- amorphous CaMgSi2O6, reaction Si-O + NH3 → Si-NH2 + H-O of one molecule with one Si-O bond, at one 1.6 Å bond picked as typical, with the attacked Si bonded to 4 O, and the leaving O to 1 Si, 1 Mg and 1 Ca at angles of 118° and 144° to the bond, with the molecule beside it, before it reacts: r²SCAN+rVV10 (remark: a learned potential made the glass; other bonds change too) Si–O distance for the scissile bond (attacked to departing atom) 1.60 angstrom, separation between the Si under attack and the incoming molecule's N 3.09 angstrom, N(molecule)–H(transferred) distance 1.03 angstrom, interatomic distance between the departing O and the migrating H 2.44 angstrom
- additional Cl atom in a-Al60Ti40, multi-cell average, minimum-energy site: r2SCAN meta-GGA (remark: a most stable site has a host atom moved to another place, and a lower one may have been missed; a learned potential made the glass) first-neighbour distance of Cl 2.36 angstrom, nearest-neighbour count of Cl 4.7
- iridium monosilicide (IrSi) [No. 62], Fe dissolved, Δμi ≤ 0 and vacancy E_f ≥ 0 as the only bounds on the rich limits, no limits from other compounds: r2SCAN meta-GGA (remark: this method missed its lab check; this route is in doubt) equilibrium activation energy for diffusion by the Ir vacancy mechanism, relative to its most stable site (Ir-rich limit) 4.78 eV, equilibrium activation energy for diffusion by the Ir vacancy mechanism, relative to its most stable site (Si-rich limit) 3.32 eV
- initially bare amorphous InGaZnO4, after adsorbing 3.4 HCl per nm², 1.16 nm² cell: rev-vdW-DF2//r²SCAN+rVV10 (remark: a rebuilt layer, which a real surface needn't reach; one patch of a glass that a learned potential made) change in vacuum level on surface modification, aligned to the potential in the slab interior -0.31 eV
- β-Si3N4(0001) surface with 6.0 NH2/nm² and 6.0 NH/nm², reaction N-Zr(C5H5)(NMe2)2* + N2H4 → N-Zr(C5H5)(NMe2)(NHNH2)* + HNMe2 (co-reactant's ligand exchange; following N-H* + ZrCp(NMe2)3 → N-Zr(C5H5)(NMe2)2* + HNMe2; the grafted Zr is bonded to one NH of the surface), 1.50 nm² surface cell: transition-state theory on RPBE//r²SCAN+rVV10 (remark: r2SCAN+rVV10 missed its lab check on barriers) log10(r/s⁻¹) per free site from the gas at 1 Torr and 100 °C -12.7, log10(r/s⁻¹) per free site from the gas at 1 Torr and 200 °C -9.7, log10(r/s⁻¹) per free site from the gas at 1 Torr and 300 °C -7.7, log10(r/s⁻¹) per free site from the gas at 1 Torr and 400 °C -6.2
- intermediate of the gas-phase ligand exchange Pt(acac)2 + SiH(CH3)3 → PtH(acac) + Si(CH3)3(OC(CH3)(CHC(CH3)(O))), singlet, whose only reacting bonds are the old Pt-O and the new Pt-H; acac: acetylacetonate: ωB97X-D3(BJ) entropy with respect to the infinitely separated reactants (298 K, 1 bar) -154.7 J/(mol K), bond length d_Pt–Si of the additional bond between the two reacting species 2.31 angstrom, Mayer bond order of the additional Pt–Si bond between the two reactants 0.92, Hirshfeld fragment charge (first reactant) 0.06 e
- NH2/Si(100)-(2×1)-Br (one Br bonded to each dimer atom), coverage 0.85 per nm², reacted: its N on 2 Si, inserted into a surface bond, and in the surface 1 Si-Si bond opened: rev-vdW-DF2//r²SCAN+rVV10 (remark: not checked against measurements; electrons probably enter the slab's conduction band, so it's sensitive to the cell and method; other products may be lower) reactive adsorption energy from the gas (negative if exothermic) -2.20 eV
- polar tetragonal (P4mm) KNbO3(001) slab between the (001) faces of two short-circuited iridium electrodes, film: 16 cation layers, terminations: NbO2 (bottom) and KO (top), electrodes: fcc Ir strained to the film, model: abrupt single-domain, polarization: up, spontaneously reversed from down: RPBE on r²SCAN+rVV10 geometries (remark: the same calculation in HSE06 missed its lab check; sensitive to the k-mesh; a band edge is near the Fermi level in r2SCAN+rVV10, so carriers may spill into the film) n-type SBH (polarization away from the interface) 0.15 eV, φBn at the interface where P points from the film into the electrode -0.14 eV, depth of the valence-band maximum below the electrode Fermi level (P away from the interface) 1.50 eV, Φp (P pointing toward the interface) 1.78 eV
- C-type scandium sesquioxide, V_O-N_O pair, ground-state structure at each charge state q: HSE06 hybrid DFT (remark: not checked against measurements) change in defect formation energy at -1.5% volumetric strain under hydrostatic deformation, charge state -1, Fermi level at the VBM 53 meV, change in defect formation energy at +1.5% volumetric strain under hydrostatic deformation, charge state -1, Fermi level at the VBM -58 meV, E_f(ε) − E_f(0) for charge state q = -1 with EF at the VBM, biaxial strain ε = -2% in the (001) plane, most favorable orientation -25 meV, E_f(ε) − E_f(0) for charge state q = -1 with EF at the VBM, biaxial strain ε = +2% in the (001) plane, most favorable orientation -211 meV, ΔE_form (-1% strain, uniaxial stress ∥ [110], q = -1, EF at VBM, most stable orientation) -8 meV, ΔE_form (+1% strain, uniaxial stress ∥ [110], q = -1, EF at VBM, most stable orientation) -47 meV
- rhenium (Re) [No. 194], cleavage along the (11-20) plane, cleaved between atomic layers spaced 1.38 Å apart: r2SCAN meta-GGA (remark: in r2SCAN the structure is unstable, or nearly so, even before it's strained) unrelaxed E_sep (opening δ = 1.4 Å) 4.904 J m⁻², unrelaxed E_sep (opening δ = 1.9 Å) 6.069 J m⁻², unrelaxed E_sep (opening δ = 2.6 Å) 7.024 J m⁻², unrelaxed E_sep (opening δ = 3.6 Å) 7.572 J m⁻², rigid separation energy in the large-separation limit 7.764 J m⁻²
- CaF2 (111), reaction CaH* + F* + H2(g) → CaH2* + HF(g) at a top Ca atom (originally bonded to 7 F), surface unit cell of 1.52 nm²: HSE06-D3(BJ)//r²SCAN+rVV10 (remark: not checked against measurements) ligand-uptake reaction energy 2.33 eV
- molybdenum (Mo) [No. 229], Mg_Mo + O_i defect complex, supercell, N_sites = 108: PBEsol on rescaled r²SCAN geometries (remark: not checked against measurements; the interaction reaches far, so further shells and periodic images may matter) binding energy of the lowest-energy configuration found (positive = attractive) 1.186 eV
- (In, La)-codoped w-AlN with In on 4.17% and La on 4.17% of cation sites, zero pressure, single Al44In2La2N48 SQS realization, uniform (no nucleation or domain walls) switching through the layered hexagonal structure: r2SCAN meta-GGA (remark: the same calculation in r2SCAN+rVV10 missed its lab check; real films switch at far lower fields) ideal coercive field from the steepest point of the switching energy profile, forward 33.9 MV/cm, homogeneous-switching coercive field from the path's steepest slope, backward 33.6 MV/cm
- Si3Ge:Te (P-4m2, [Te] = 3.8×10²⁰ cm⁻³, 1.04% of Si sites), ordered alloy, charge-neutral dopants repeated periodically, Si_2Ge_2-coordinated site, cell at the pristine-host r2SCAN lattice, site symmetry mm2 (C2v), spin-orbit omitted: r2SCAN meta-GGA (remark: the same calculation in HSE06 missed its lab check; another form is close in energy, and other methods may prefer it; the sampled k-points may miss some valleys) m*_opt (undoped host + jellium, same electron concentration) 0.443 m_e, bare free-carrier plasmon energy of the impurity-free host with the same number of added electrons in jellium 1.53 eV
- single-layer SnS-type SnSiSe2 with upper Si/Se and lower Sn/Se atoms, relaxed from a polar initial structure: r²SCAN+rVV10 (remark: not checked against measurements; another form is lower than the polar one) armchair lattice constant 4.825 angstrom, lattice parameter (zigzag) 3.782 angstrom, thickness measured from the bottom atomic plane to the top atomic plane 2.77 angstrom, cation off-centering along the armchair direction 0.638 angstrom, change in electrostatic potential from the vacuum below to the vacuum above -0.875 V
- moly disilicide (MoSi2) [No. 139], Y_Mo, Δμi ≤ 0 and vacancy E_f ≥ 0 as the only bounds on the rich limits, no limits from other compounds: optB86b-vdW on r²SCAN geometries (remark: not checked against measurements; may not be converged with the cell's size) solution energy of Y under Mo-rich conditions, relative to bulk Y 3.13 eV, solution energy of Y under Si-rich conditions, relative to bulk Y 1.76 eV
- amorphous Ga-Zn oxide (Ga:Zn = 1:2), Zn atom (bonded to 3 O and 1 H; to 4 O without the defect; 1.69 Å from the defect) at an O vacancy with one H 3.9 Å away (charge -1; as H on metal; the missing O was bonded to 4 Zn; the metals nearest to the vacant site are Zn at 1.6 Å, Zn at 1.8 Å, Zn at 1.9 Å, Zn at 2.1 Å and Zn at 2.9 Å): r2SCAN meta-GGA (remark: not checked against measurements; a learned potential made the glass; it may ionize in a larger cell; metals trap two of the electrons, and in HSE06 such forms are almost never as stable as charge +1; without the cell's charged background, about 0.2 eV higher per unit of positive charge; with the core hole its sign may differ) Zn 1s binding energy shift without final-state effects, relative to the Zn average in the defect-free film 0.28 eV, change in the atom's initial-state Zn 1s binding energy on introducing the defect 0.38 eV
- activated complex for nitrogen diffusion into the (10-10) face of ruthenium, 4.3 N nm⁻² adsorbed layer with 3 atoms per cell, most weakly bound atom, between its lowest-energy site at depth 0 to 2.15 Å and that at depth 2.15 to 4.3 Å, other atoms of the layer left on the surface: rev-vdW-DF2 vertical offset of N above the highest atoms of the clean substrate -2.97 angstrom, closest nitrogen–ruthenium contact distance 1.83 angstrom, distance between N and its nearest N neighbour in the adsorbed layer 3.88 angstrom, Bader charge on N -0.92 e
- cleavage of the Si-N bond in Si(NHSiH3)F2-NHSiH3 (a Si3N4 model cluster) by aqueous F⁻, 3 extra explicit H2O, [etchant] = 1 M, associative alternative to the lowest pathway found: PBE0-D3(BJ)/SMD//B3LYP-D4 (remark: this method missed its lab check; ωB97M-V's Si-N barriers are far below those from measured etch rates) ΔG‡(25 °C, largest rise from reactants or any earlier minimum) 65.7 kJ/mol
- CHCC(ads) → CH(ads) + C2(ads) on ε-TaN(10-11) (N termination): r²SCAN+rVV10//rev-vdW-DF2 (remark: not checked against measurements) reaction energy with each species adsorbed separately -0.88 eV
- second transition state in the aqueous cleavage of the Hf-O bond of Hf(OH)3-OY(OH)2(H2O) (a cluster model of doped or mixed HfO2) by H3PO4, 3 further explicit waters, etchant at 1 mol/L, a path on which the metal first binds the new group; at this point: H transfer: B3LYP-D4/C-PCM Hf–O(leaving group) distance 2.311 angstrom, imaginary frequency magnitude 751 cm-1
- monoclinic zirconium(IV) oxide [No. 14], vanadium replacing Zr, charge -1, spin 1, about C1 symmetry, nucleus: O with 2 Zr at 2.03 to 2.11 Å and 1 V at 2.05 Å, 2.05 Å from the atom with the most spin: PBEsol on HSE06 geometries ¹⁷O isotropic hyperfine coupling constant 4.36 MHz, anisotropic ¹⁷O hyperfine coupling constant b (A∥ = a + 2b) 1.45 MHz, ¹⁷O NQCC -1.99 MHz, net unpaired spin inside the atomic Voronoi polyhedron 0.030 electrons
- corundum (aluminum(III) oxide), Y_Al-Ca_Al pair, charge 0, spin 1/2, about C1 symmetry, nucleus: Al with 6 O at 1.84 to 1.98 Å, 1.98 Å from the atom with the most spin: DD-PBE0 on HSE06 geometries (remark: the isotropic part lacks core polarization) isotropic ²⁷Al HFCC -13.2 MHz, ²⁷Al anisotropic hyperfine constant b (A∥ = a + 2b) 1.84 MHz
- the reaction AlH2(Cp)* → AlH2* + (Cp)* on Al/Cu-terminated η2-CuAl(001) (axes b < c < a): rev-vdW-DF2 (remark: the saddle has no imaginary mode on a rigid slab) Al–C distance in the transition state, breaking bond 2.21 angstrom, net charge on the adsorbate at the saddle point (Bader partitioning) -0.82 e, zero-point energy correction to the forward activation energy -0.05 eV
- supported Co_2 cluster on bare m-WO3(001), without surface reaction: rev-vdW-DF2 (remark: the same calculation in r2SCAN+rVV10 missed its lab check; an atom lies within the surface) heaped or upright form energy, taken relative to the flat-lying form -0.12 eV
- zinc-blende GeSi [F-43m], interstitial Pt, ordered model, neutral, 1e20 defects/cm³: HSE06 (partly with r²SCAN force constants) + T-matrix and Boltzmann transport (remark: the same calculation in r2SCAN missed its lab check; from a small supercell, whose images affect the defect strongly; the real, disordered material conducts heat much less well; rough, as an atom is too loosely held to be harmonic) ⟨τph-def⁻¹⟩ at 0.5 THz 0.096 ns⁻¹, ⟨τph-def⁻¹⟩ at 1 THz 140 ns⁻¹, ⟨τph-def⁻¹⟩ at 1.5 THz 41 ns⁻¹, ⟨τph-def⁻¹⟩ at 2 THz 170 ns⁻¹, ⟨τph-def⁻¹⟩ at 3 THz 85 ns⁻¹, ⟨τph-def⁻¹⟩ at 4 THz 110 ns⁻¹
- reaction in which H3PO4 cleaves the B–O bond of the borosilicate glass model fragment B(OH)2-OSi(OH)3 in an aqueous medium, associative attack at 1 molar etchant, with 4 more water molecules included explicitly: r²SCAN-D4/SMD//B3LYP-D4 (remark: this method missed its lab check) ΔG of the product complex vs. separated reactants (25 °C) 26.9 kJ/mol
- HfO2 [Pca21], N on O's site, on the O site with 4 Hf neighbours at a mean 2.18 Å, net spin 0 μB at charge +5 and 1 μB at charge +4, in a metastable form at charge +4: HISS (remark: it has rearranged away from the named sites; one charge is never the lowest (negative U); an unsure charge correction; a lower structure may be missing) generalized coordinate change ΔQ, charge states +5/+4 6.12 amu^½ Å, largest atomic displacement between the +5 and +4 charge states 0.31 angstrom
- an In vacancy near the interface of Al2O3 on As-terminated In0.5Ga0.5As(001), 8.4 Å into the In0.5Ga0.5As from interface 2, the lower As-terminated (001) face of In0.5Ga0.5As against Al2O3, at a site bonded to 4 As: HISS (remark: one site in one model; a broken-symmetry spin state; the same calculation in HSE06 missed its lab check) spacing of the (q/q−1) and (q+1/q) charge transition levels, U_eff = ε(q/q−1) − ε(q+1/q), at q = -2 0.26 eV
- solid Bi(C15H39N4Si3) (C15H39N4Si3 has SMILES C[Si](C)(C)[N-]CCN(CC[N-][Si](C)(C)C)CC[N-][Si](C)(C)C), crystalline molecular solid, R-3 symmetry, primitive-cell Z = 2: rev-vdW-DF2 (remark: this method missed its lab check on differences between like compounds; melting and decomposition are ignored; this method overstates metal-organics' vapor pressures, on average over tenfold; this functional's sublimation energies depend on the pseudopotentials) log10 of the vapor pressure in Pa at 25 °C -4.9, log10 of the vapor pressure in Pa at 100 °C -0.1, log10 of the vapor pressure in Pa at 150 °C 2.1, log10 of the vapor pressure in Pa at 200 °C 3.9, T_sub at a vapor pressure of 1 Torr 423 K
- amorphous In-Zn oxide (In:Zn = 5:1), In atom (bonded to 5 O; 3.22 Å from the defect) at an O vacancy holding one H (charge +1; as H on metal; the missing O was bonded to 2 In and 1 Zn; nearest metals Zn at 1.9 Å, In at 2.2 Å, In at 2.6 Å, Zn at 2.7 Å and In at 3.3 Å): r2SCAN meta-GGA (remark: not checked against measurements; a learned potential made the glass; includes a lasting rearrangement of the glass; without the cell's charged background, about 0.2 eV higher per unit of positive charge; with the core hole its sign may differ) In 1s binding energy shift without final-state effects, relative to the In average in the defect-free film 0.15 eV, change in the atom's initial-state In 1s binding energy on introducing the defect -0.21 eV
- amorphous In-Ga oxide (In:Ga = 2:1), In atom (bonded to 5 O at 2.02 to 2.30 Å), defect-free, quenched sample 4: r2SCAN meta-GGA (remark: such values missed their lab check, which had only other elements; a learned potential made the glass) ¹¹⁵In C_Q -342 MHz, EFG asymmetry parameter η 0.59